Ta3W4Cr (space group P4/mmm), (110) surface, 6.7 Å film | hybrid DFT (HSE06) (remark: doubtful: it includes the strain energy of another functional's geometry) | surface energy 3.4 J/m2
AgCd2GaO4 (space group I-42m), (100) face, 12.8 Å film | DFT (r2SCAN) | surface energy 1.2 J/m2
Se5TeY5 (space group C2/m), (100) face, 12.2 Å film | TM (remark: doubtful: it includes the strain energy of another functional's geometry) | surface energy 1.4 J/m2
UAs2 (space group P4/nmm), (100) surface, 9.8 Å film | DFT (PBEsol) | surface energy 1.5 J/m2
Co8Ti (space group I4/mmm), (101) face, 9.5 Å film | PET-OMat-S (machine-learned potential) | surface energy 2.6 J/m2
AgAuH6Rb2 (space group I4/mmm), (100) face, 11.7 Å film | DFT (r2SCAN) | surface energy 0.2 J/m2
Cu2Hf2Pd (space group P4/mbm), (100) face, 6.8 Å film | OFR2 (remark: doubtful: it includes the strain energy of another functional's geometry) | surface energy 2.0 J/m2
AlLaLu2O6 (space group Pmn2_1), (110) face, 9.3 Å film | r2SCAN+D3(BJ) | surface energy 1.0 J/m2
Ga2InSb3 (space group Cmc2_1), (110) face, 13.0 Å film | MACE-MPA-0 (machine-learned potential) | surface energy 0.4 J/m2
InY8Zn2 (space group C2/m), (010) face, 7.7 Å film | hybrid DFT (HSE06) (remark: doubtful: it includes the strain energy of another functional's geometry) | surface energy 1.0 J/m2
Nb2O7Sr2 (space group C2/m), (110) face, 16.9 Å film | HSE03 (remark: doubtful: it includes the strain energy of another functional's geometry) | surface energy 0.5 J/m2
Cd2HgS2Te (space group I-4m2), (100) face, 6.5 Å film | DFT-LDA (remark: doubtful: it includes the strain energy of another functional's geometry) | surface energy 0.5 J/m2
Y2Te3 (space group Fddd), (001) surface, 12.9 Å film | vdW-DF3-opt2 (remark: doubtful: it includes the strain energy of another functional's geometry) | surface energy 0.5 J/m2
GaGe2Ir (space group Cmcm), (110) face, 10.7 Å film | r2SCAN+SOC | surface energy 1.2 J/m2
TiW4 (space group I4/m), (110) face, 5.0 Å film | hybrid DFT (HSE06) (remark: doubtful: it includes the strain energy of another functional's geometry) | surface energy 4.1 J/m2
AlBInSb3 (space group Cm), (010) face, 8.3 Å film | DFT (r2SCAN) | surface energy 0.5 J/m2
Al4CuNi2Pt (space group P4mm), (110) face, 4.1 Å film | MACE-MPA-0 (machine-learned potential) | surface energy 1.3 J/m2
AgAlCaY (space group F-43m), (110) face, 12.8 Å film | hybrid DFT (HSE06) (remark: doubtful: it includes the strain energy of another functional's geometry) | surface energy 0.9 J/m2
CdCu2S3SeSi (space group Cm), (010) face, 11.6 Å film | DFT (r2SCAN) | surface energy 0.6 J/m2
Ba5In2Zn (space group Pbam), (010) face, 21.2 Å film | SevenNet-0 (machine-learned potential) | surface energy 0.1 J/m2
CoGe2Y (space group Cmcm), (001) face, 8.2 Å film | SOGGA (remark: doubtful: it includes the strain energy of another functional's geometry) | surface energy 1.4 J/m2
GaNiPtSc (space group P6_3mc), (10-10) face, 3.6 Å film | hybrid DFT (HSE06) (remark: doubtful: it includes the strain energy of another functional's geometry) | surface energy 2.0 J/m2
CuPt-ordered In2PAs (space group R3m), (11-20) surface, 6.3 Å film | WC (remark: doubtful: it includes the strain energy of another functional's geometry) | surface energy 0.7 J/m2
As3Ga2In3P2 (space group Cm), (010) face, 4.1 Å film | DFT-LDA (remark: doubtful: it includes the strain energy of another functional's geometry) | surface energy 0.6 J/m2
Au5Cu2 (space group C2/c), (001) face, 10.8 Å film | PET-OMAD-S (machine-learned potential) (remark: doubtful: the cells may differ in a second way, such as a distortion that only some of them made, so their differences needn't come from the stated change) | surface energy 1.2 J/m2
Mo2RuV3 (space group P4/mmm), (110) face, 8.5 Å film | PET-OMat-S (machine-learned potential) | surface energy 2.7 J/m2
Ir2Ni8Zn (space group C2/m), (100) face, 12.2 Å film | optB88-vdW (remark: doubtful: it includes the strain energy of another functional's geometry) | surface energy 3.2 J/m2
GeLa6S2Te3 (space group C2/m), (010) face, 6.4 Å film | hybrid DFT (HSE06) (remark: doubtful: it includes the strain energy of another functional's geometry) | surface energy 0.8 J/m2
C2NbTa2W (space group P3m1), (11-20) face, 4.6 Å film | DFT (r2SCAN) | surface energy 3.5 J/m2
Ba3N3Ru (space group P6_3/m), (0001) face, 5.5 Å film | DFT-LDA (remark: doubtful: it includes the strain energy of another functional's geometry) | surface energy 0.8 J/m2
HKNaP (space group P3m1), (11-20) face, 12.4 Å film | DFT (PBEsol) | surface energy 0.4 J/m2
IrO4Y (space group P2_1/c), (001) face, 7.2 Å film | DFT (r2SCAN) | surface energy 1.4 J/m2